Simulation summary

Ta3Sn (space group Pm-3n) by SCAN+rVV10 → density of electronic states g(E) within roughly 0.4 eV on either side of the Fermi level 0.946 states/eV per atom
orthorhombic MoRh2 (space group Pnma, No. 62), (001) surface plane, d_slab = 4.1 Å by r²SCAN → electron work function 4.2 eV